First-principles data

At the RPBE level, Co₄Mn₃Ge₆ in Cmm2 (remark: on (001)) shows a double-layer capacitance (RPBE) of 15.2 μF/cm² and an E_pzc from RPBE of -0.16 V.
At the RPBE level, In₃Te₂ in R3̄m (remark: on (01−15)) shows a double-layer capacitance (RPBE) of 14.3 μF/cm² and an E_pzc from RPBE of -0.52 V.